First-principles data

reaction cyclo[CCHCHCHCH]* → CHCHCHCHC* on Ni/Si-terminated NiSi(010) (axes b < a < c)
functional: rev-vdW-DF2
remark: this method missed its lab check
forward activation barrier from the adsorbed reactant: 1.40 eV

the reaction ring-C6* → chain-C6* on Al/Sc-terminated Al3Sc(111), chain-C6: a chain of bare carbon atoms, ring-C6: a ring of bare carbon atoms
functional: r2SCAN+rVV10//rev-vdW-DF2
remark: the same calculation in rev-vdW-DF2 missed its lab check
forward activation barrier from the adsorbed reactant: 1.44 eV

SiH₄* → SiH₃* + H* on Mo(110) already carrying 1.7 × 10¹⁴ (CH₃)₃CN/cm², supercell area of 1.75 nm²
functional: harmonic transition-state theory on RPBE//rev-vdW-DF2
remark: no saddle was found on the path
base-10 logarithm of the reaction probability per incident gas molecule at 300 °C, if not blocked by the layer: 0.0

amorphous InGaZnO₄, H on metal at an O vacancy holding one H (charge -1; with two electrons trapped on metals)
functional: LAK on r2SCAN geometries
remark: such values missed their lab check, which had only other elements; a learned potential made the glass; some sites may ionize in a larger cell; some sites aren't minima in HSE06; some sites include a lasting rearrangement of the glass; most sites are probably less stable than at charge +1
size of the quadrupole coupling C_Q of ²H (mean over the 7 sites where it's bonded to 2 In): 0.065 MHz
size of the quadrupole coupling C_Q of ²H (mean over the 6 sites where it's bonded to 1 In and 1 Ga): 0.076 MHz
size of the quadrupole coupling C_Q of ²H (mean over the 9 sites where it's bonded to 1 In and 1 Zn): 0.060 MHz
size of the quadrupole coupling C_Q of ²H (mean over the 4 sites where it's bonded to 2 Zn): 0.062 MHz

adsorbate-free Cu(111) surface, ordered monolayer of the thiol C6H6S (R-SH → RS* + ½ H2, R = phenyl), 4.55 molecules/nm², 2 per cell
functional: rev-vdW-DF2
remark: without the metal adatoms that real thiolates bind
average number of bonds to the surface: 3 per molecule
average S(molecule)–Cu(surface) bond distance: 2.40 Å

bare NiAl(110) surface, N atom (bonded to 2 C and Zr, and to Al of the surface; one of 2 alike) of intact adsorbed Zr(NMe2)4, surface coverage 1.08 nm⁻²
functional: RPBE ΔSCF on r2SCAN+rVV10 geometries
remark: its lab check passed, but had no case like this
N 1s core-level binding energy relative to EF (calibrated against one experimental peak): 398.12 eV

H-terminated InN(0001)-(2×2) with N adatoms, reaction Mg(C5H5)2(g) + H* → MgC5H5* + C5H6(g) (exchange with a surface group; the molecule's C atom bonds to the surface group's H atom, and the rest of the molecule stays on the surface) at a surface N adatom, 1.30 nm² supercell
functional: HSE06-D3(BJ)//r2SCAN+rVV10
remark: not checked against measurements
pre-reaction adsorption energy, negative when bound: -1.44 eV
reaction energy from separated reactants to separated products: 0.61 eV
reaction energy from separated reactants to adsorbed products, before desorption: -0.18 eV
energy of desorption of the gaseous product: 0.79 eV

SiH₃OCH₃* → CH₃O* + SiH₃* on Si-terminated TaSi₂(101̄2)
functional: rev-vdW-DF2
length of the breaking O-Si bond in the transition state: 2.45 Å
absolute value of the transition-state imaginary frequency, frozen slab: 29 cm⁻¹
net QTAIM charge on the adsorbate in the transition state: -1.16 e
ZPVE correction to the forward barrier height: -0.02 eV

Ag (fcc) sigma-9 (221)[11̄0] symmetric tilt boundary containing S, most open Ag substitutional site, solute coverage 1/0.76 nm⁻²
functional: DFT-r2SCAN
remark: this method missed its lab check
impurity segregation energy with respect to the substitutional position in bulk Ag (negative = attractive): -0.29 eV

thermal ALD of Mo₃Si on Si-terminated Mo₃Si(110) using MoI₄ and then SiH₂I₂, doses: 10 Pa for 2 s then 100 Pa for 10 s, with 5 s purges
functional: a mean-field microkinetic model on rev-vdW-DF2 (worse than guessing on published processes)
remark: this model missed its lab check; growth from the precursor alone may be false; some by-products' volatility is assumed; by-products leave only because the model's crowding weakens their binding; self-limited growth, off the film's composition
net growth per cycle of molybdenum at a deposition temperature of 100 °C: 6.3 atoms/nm²
net growth per cycle of silicon at a deposition temperature of 100 °C: 13 atoms/nm²

TiN(111), with a full layer of O in the places of the next N, and H on one O in three, reaction O-H* + butanal → O-(butanal·H)*, 0.93 nm² cell
functional: r2SCAN+rVV10
dTS(H–O) of the bond formed in the reaction: 1.11 Å
dTS(C–O) of the bond formed in the reaction: 2.05 Å
dTS(O–H) of the bond cleaved in the reaction: 1.34 Å
lower limit on the imaginary-mode wavenumber at the TS: 393 cm⁻¹
zero-point energy correction to the transition-state energy relative to the separated reactants: 0.01 eV

AlIr [#221], free-standing wire, 1.56 nm across and running along [111],, wire stoichiometry Al₃₇Ir₃₇, 74 atoms in the 1D unit cell
functional: RPBE on rescaled r2SCAN geometries
DOS at EF: 0.464 states/(eV atom)

bixbyite indium oxide, Fᵢ–Fᵢ center, charge -1, spin 1/2, about C1 symmetry, nucleus: In with 6 O at 2.11 to 2.24 Å, 4.64 Å from the atom with the most spin
functional: DFT-HSE06
remark: the isotropic part lacks core polarization
isotropic hyperfine coupling constant a_iso for ¹¹⁵In: -15.8 MHz
axial hyperfine parameter b for indium-115 (with A∥ = a + 2b): 1.08 MHz

gas-phase electron-impact dissociative ionization e + IrClBr₃ → IrClBr₂⁺ + Br + 2e
functional: B2GP-PLYP-D3(BJ)//ωB97X-D3(BJ)
remark: not checked against measurements; a ground state's spin is unsure
thermochemical reaction threshold ΔE(0 K): 11.04 eV

the gas-phase reaction SiH2F2 → SiHF2 + H
functional: ωB97M(2)//PBE0-D3(BJ)
bond dissociation enthalpy at 298 K: 403.5 kJ mol⁻¹

S + Zr system (two neutral atoms in free space), spin treatment: unrestricted, state: lowest found
functional: scalar-relativistic CCSD(T)
remark: unlike r2SCAN's
number of unpaired electrons (nα − nβ) at r = 1.3 Å: 2
number of unpaired electrons (nα − nβ) at r = 1.4 Å: 0.00
number of unpaired electrons (nα − nβ) at r = 1.5 Å: 0.00
number of unpaired electrons (nα − nβ) at r = 1.6 Å: 0.00
number of unpaired electrons (nα − nβ) at r = 1.8 Å: 0.00
number of unpaired electrons (nα − nβ) at r = 2 Å: 0.00

individual Ir ad-atom on Ir(111) whose topmost layer has one in four atoms replaced by Pb
functional: r2SCAN+rVV10
remark: not checked against measurements; a lower site may have been missed; the adatom is metastable, as it's lower once it enters or rearranges the surface; it may sink or react before it hops; the program warned about an electronic state; the added element's arrangement is assumed
exchange diffusion barrier with a surface atom: 0.559 eV

gas-phase dissociation GaBr3(SMe2) → GaBr2(SMe2) + Br
functional: B2GP-PLYP-D3(BJ)//ωB97X-D3(BJ)
remark: not checked against measurements
BDE(0 K): 3.80 eV

non-polar orthorhombic (Pbcn) HfO2 with Ti on 12.5% of the cation sites, stress-free, one quasi-random Hf28Ti4O64 cell
functional: DFT-r2SCAN
remark: not checked against measurements
shortest lattice parameter of the pseudocubic cell: 4.865 Å
length of the middle pseudocubic axis: 5.178 Å
long-axis lattice parameter of the pseudocubic cell: 5.706 Å

combined attack of HF and H₃O⁺ on a Si(OSiH₃)F₂-OSiH₃ cluster representing SiO₂ with Si–O bond rupture in aqueous medium, 1 M pre-complexed etchant, +3 explicit H2O, associative route
functional: r2SCAN-D4/SMD//B3LYP-D4
remark: this method missed its lab check
relative Gibbs energy of the pre-reactive complex (25 °C, separated reactants as zero): 33.3 kJ mol⁻¹
G_rel of the Si–F bond-forming, H-transfer transition state TS1 (25 °C, zero at separated reactants): 47.6 kJ mol⁻¹
ΔG of the first intermediate (adduct) vs. separated reactants at 25 °C: 40.6 kJ mol⁻¹
relative free energy of the second transition structure (H transfer) at 25 °C, with the sum of the isolated reactants set to zero: 39.4 kJ mol⁻¹
ΔG of the second intermediate vs. separated reactants (adduct, 25 °C): 42.0 kJ mol⁻¹
Gibbs free energy change from the isolated reactants to transition state 3 (silicon–oxygen bond scission) at 25 °C: 50.1 kJ mol⁻¹

hydrogen-terminated silicon (100) (2×1, one hydrogen per dimer atom) compared to amorphous SiO₂ with 4.1 OH groups per square nanometer, initial uptake of PCl3 with no inhibitor, partial pressure of the precursor: 10 Pa
functional: transition-state theory on r2SCAN+rVV10 (no better than guessing on published processes)
remark: this method missed its lab check on sticking probabilities; first steps on ideal surfaces, not a film's selectivity; one patch of a glass that a learned potential made; the limits are for a further step that takes 1 s or no time; the slab has a lower form; this approach missed its lab check on selectivity
lower-bound log10 uptake selectivity (rate on H-terminated Si over rate on SiO₂) at 400 °C: -3.3
lower-bound log10 uptake selectivity (rate on H-terminated Si over rate on SiO₂) at 500 °C: -3.0
lower-bound log10 uptake selectivity (rate on H-terminated Si over rate on SiO₂) at 600 °C: -3.6
upper bound on log10 of the ratio of the uptake rate on H-terminated Si to that on SiO₂ at 400 °C: -0.7
upper bound on log10 of the ratio of the uptake rate on H-terminated Si to that on SiO₂ at 500 °C: -0.6
upper bound on log10 of the ratio of the uptake rate on H-terminated Si to that on SiO₂ at 600 °C: -0.5

Si(110) slab with H atoms on the remaining surface sites, band of the symmetric Ge-H stretch of GeH3 bonded to Si (one mode per cell) at the reacting site after the step GeH4(g) → GeH3* + H* (at two bonded surface atoms (bare Si and bare Si)), 1.3 nm² surface cell
functional: r2SCAN+rVV10
remark: the product may have lower forms
average length of the bonds undergoing the stretching vibration: 1.532 Å
interatomic force constant along the bond axis, from the Cartesian Hessian: 15.5 eV/Å²

bulk HfF₄ crystal [C2/c], etch reaction HfF4(s) + CH3SH(g) → HfF3(SCH3)(g) + HF(g)
functional: RPBE//r2SCAN+rVV10
remark: only r2SCAN+rVV10 has a lab check's verdict
ΔE_rxn per atom removed (overall reaction): 1.48 eV

aqueous oxidation of the Si-Si bond of SiH-Si under the dimer of a nine-atom cage cut from Si(100) and capped with H (a cluster model of silicon) by peracetic acid, 3 extra explicit waters, c(etchant) = 1 mol/L, oxidation in one step
functional: ωB97M-V/SMD//B3LYP-D4
remark: this method missed its lab check
ΔE‡_elec(gas) contribution to ΔG‡ (25 °C): 100.3 kJ mol⁻¹
implicit solvation term in ΔG‡ (25 °C): -42.3 kJ mol⁻¹
vibrational zero-point term in the activation Gibbs energy at T = 25 °C: -2.4 kJ mol⁻¹
thermal enthalpy contribution to ΔG‡ at 25 °C: -0.2 kJ mol⁻¹
entropic component of the activation free energy (−TΔS, 25 °C): 57.4 kJ mol⁻¹

MgO [Fm-3m], C on O's site, charge -2, no free-carrier scattering, 1e20 defects/cm³
functional: HSE06 (partly with r2SCAN force constants) + T-matrix and Boltzmann transport
remark: the same calculation in r2SCAN missed its lab check on dopants that give free carriers; the defect's scattering is probably a little low
lattice thermal conductivity κL at room temperature for a boundary mean free path of 20 nm: 16.8 W m-1 K-1
lattice thermal conductivity κL at room temperature for a boundary mean free path of 100 nm: 27.1 W m-1 K-1
lattice thermal conductivity κL at room temperature for a boundary mean free path of 1000 nm: 37.5 W m-1 K-1

the gas-phase dissociative ionization e⁻ + TiH2F → TiHF⁺ + H + 2 e⁻
functional: PBE0-D3(BJ)//ωB97X-D3(BJ)
remark: not checked against measurements
thermochemical reaction threshold ΔE(0 K): 10.20 eV

trigonal yttrium oxyfluoride, S_F center
functional: r2SCAN with HSE06 band edges
remark: an unsure finite-size correction; the host's gap may be too narrow; this method missed its lab check
E(5+/+) - E_VBM: 1.90 eV
E_CBM - E(5+/+): 4.74 eV

protonolysis reaction Al(CH₃)₃(g) + HCl(g) → Al(CH₃)₂Cl(g) + CH₄(g)
functional: ωB97M-V//ωB97X-D3(BJ)
enthalpy change of the reaction at 298 K: -173.7 kJ mol⁻¹
ΔGr at 1 bar and 100 °C: -172.3 kJ mol⁻¹
ΔGr at 1 bar and 200 °C: -172.0 kJ mol⁻¹
ΔGr at 1 bar and 300 °C: -171.5 kJ mol⁻¹
ΔGr at 1 bar and 400 °C: -170.9 kJ mol⁻¹

an adlayer of SiH on Si-terminated PtSi(011) (axes b < a < c), 1.58 nm² cell
functional: optB88-vdW//rev-vdW-DF2
remark: not checked against measurements
mean formation energy per adsorbate at 0.6 per nm², against SiH₄(g) and H₂(g): -0.19 eV
mean formation energy per adsorbate at 2.5 per nm², against SiH₄(g) and H₂(g): -0.37 eV
mean formation energy per adsorbate at 5.1 per nm², against SiH₄(g) and H₂(g): -0.36 eV
mean formation energy per adsorbate at 7.6 per nm², against SiH₄(g) and H₂(g): -0.37 eV
mean formation energy per adsorbate at 10.1 per nm², against SiH₄(g) and H₂(g): -0.38 eV
mean formation energy per adsorbate at 11.4 per nm², against SiH₄(g) and H₂(g): -0.29 eV

silicon carbide (SiC) [#216], Sb_Si at the (111) intrinsic stacking fault, in the q = +1 charge state
functional: r2SCAN (VASP)
antimony Bader net charge at the nearest site to the fault plane: 1.7 e
distance from Sb on the site closest to the fault plane to its nearest C neighbor: 2.062 Å
off-center displacement of Sb at the site closest to the fault plane: 0.01 Å
Bader charge on Sb in the bulk-like region far from the fault: 1.7 e
minimum Sb–C distance far from the fault plane: 2.062 Å
Sb off-site displacement (far from the fault plane): 0.00 Å

wz-AlN:Ca,Si with 8.33% Ca and 8.33% Si as percentages of all cation sites, (0001) film, +2% biaxial strain, one Al₄₀Ca₄Si₄N₄₈ SQS, lowest-barrier unconstrained switching path found, 48 f.u.
functional: r2SCAN+rVV10
remark: not checked against measurements
polarization reversal barrier: 73.3 meV per formula unit

the aqueous cleavage of the Si-O bond of Si(CH=CH2)(OH)2-OSiH3 (a cluster model of a low-k film or a silane's monolayer) by acid hydrolysis with H3O⁺, 3 further explicit waters, etchant at 1 mol/L, associative path
functional: ωB97M-V/SMD//B3LYP-D4
remark: this method missed its lab check; a structure keeps a stray imaginary mode; probably too high, as the hydronium must stay beside the bond
overall free-energy barrier ΔG‡ (25 °C, largest climb from the reactants or any earlier minimum): 88.3 kJ mol⁻¹
per-bond log10 TST rate (rate in s⁻¹) for 1 M etchant at T = 25 °C: -2.7
log10 k_Eyring (second order, per bond, k in L mol⁻¹ s⁻¹, dilute limit, 25 °C): -2.7